DFT (r2SCAN) run on ZrSbH [P4/nmm] finished: density = 7.45 g/cm³, energy above competing phases = 114 meV/atom, cohesive energy = 4.16 eV/atom, states at Fermi level = 0.26 per eV per atom
r2SCAN+rVV10 run on Ta4Co3 intermetallic [No. 191] finished: density = 14.78 g/cm³, energy above competing phases = 96 meV/atom, cohesive energy = 7.01 eV/atom, states at Fermi level = 0.96 per eV per atom
DFT (r2SCAN) run on gallium aluminum phosphide GaAl2P3 [No. 156] finished: density = 2.93 g/cm³, energy above competing phases = 2 meV/atom, cohesive energy = 4.03 eV/atom
OFR2 run on Ti2Mo intermetallic [No. 139] finished: density = 6.56 g/cm³, states at Fermi level = 1.65 per eV per atom
DFT (r2SCAN) run on strontium tin niobium oxide Sr5SnNb36O96 [No. 5] finished: density = 5.04 g/cm³, energy above competing phases = 18 meV/atom, cohesive energy = 6.67 eV/atom
DFT (r2SCAN) run on yttrium silver nitride Y3AgN [No. 74] finished: density = 5.96 g/cm³, energy above competing phases = -5 meV/atom, cohesive energy = 4.92 eV/atom, states at Fermi level = 0.76 per eV per atom
DFT (r2SCAN) run on praseodymium cobalt antimonide PrCoSb2 [No. 129] finished: density = 7.64 g/cm³, energy above competing phases = 88 meV/atom, states at Fermi level = 0.39 per eV per atom
DFT (r2SCAN) run on B2MgO6Sr2 [No. 12] finished: density = 4.23 g/cm³, energy above competing phases = -27 meV/atom, cohesive energy = 6.21 eV/atom
DFT (r2SCAN) run on yttrium nickel aluminum germanide Y2NiAlGe5 [No. 38] finished: density = 6.02 g/cm³, energy above competing phases = 53 meV/atom, cohesive energy = 4.55 eV/atom, states at Fermi level = 0.37 per eV per atom
r2SCAN+rVV10 run on BiIn3Te2 [I4/mmm] finished: density = 7.51 g/cm³, energy above competing phases = 30 meV/atom, cohesive energy = 2.86 eV/atom, states at Fermi level = 0.33 per eV per atom
DFT (r2SCAN) run on TlTaS3 [Pnma] finished: density = 6.73 g/cm³, energy above competing phases = -26 meV/atom, cohesive energy = 4.74 eV/atom
DFT (r2SCAN) run on titanium oxide Ti8O9 [No. 12], treated as non-magnetic finished: density = 5.22 g/cm³, cohesive energy = 6.46 eV/atom, states at Fermi level = 0.38 per eV per atom